Simulation summary

Q: What does r2SCAN+rVV10 give for a surface C atom (bonded to 3 H, and to F of the adsorbate; 1.4 Å below the adsorbate-free surface's top heavy atom) beside reacted XeF2 (split into Xe (with no bond to the surface), CH3F (with CH3 from the slab, with no bond to the surface) and F (on Si)) on amorphous SiO$_{2}$ bearing 4.1 silicon-bound CH$_{3}$ groups per square nanometer (coverage 0.69 × 10¹⁴ cm⁻²) (remark: one small patch, and a learned potential made the glass; other products may be lower)?
A: The bond length C-H is 1.09 Å and the bond length C-F (to the adsorbate) is 1.39 Å.

Task: estimate the r2SCAN+rVV10 result for a C atom (bonded to 3 H and O; one of 4 alike) of intact adsorbed Hf(OMe)4 on adsorbate-free Ru(0001) (coverage 0.99 × 10¹⁴ cm⁻²).
Answer: bond length C-H 1.09 Å, bond length C-O 1.40 Å and height above the adsorbate-free surface's top heavy atom 4.8 Å

Task: estimate the r2SCAN+rVV10 result for a C atom (in C3H7AlO; bonded to H, O and 2 C) of the adsorbed product of the step O-H* + O-AlMe(OiPr)* → (O)2Al(OiPr)* + CH4 (earlier: AlMe2(OiPr) monomer binds at O-H and loses Me as CH4) on hydroxylated α-Al2O3(0001), with 15.3 bridging OH per nm² (coverage 0.73 per nm²) (remark: the product may have lower forms).
Answer: bond length C-H 1.10 Å, bond length C-O 1.41 Å, bond length C-C 1.52 Å and height above the adsorbate-free surface's top heavy atom 3.7 Å

Q: What does r2SCAN+rVV10 give for a C atom (bonded to H, O and 2 C) of intact adsorbed AlMe2(OiPr) on adsorbate-free Mo(110) (coverage 0.89 × 10¹⁴ cm⁻²) (remark: at best metastable, as a reacted form is lower)?
A: The bond length C-H is 1.11 Å, the bond length C-O is 1.46 Å, the bond length C-C is 1.51 Å and the height above the adsorbate-free surface's top heavy atom is 2.9 Å.